CdAlSbS (11-20) surface (No. 160), 10.6 Å film
functional: DFT-r2SCAN
conduction band minimum below the vacuum level: 3.85 eV